DFT results

ordered Ge$_{0.125}$Si$_{0.875}$C in R3m, +1.6% biaxial strain in the (0001) plane; GGA-PBE; hole mass (harmonic mean over directions) 0.642 m_e; energy relative to the unstrained cell 9.247 meV/atom; mean in-plane stress, positive in tension 8.377 GPa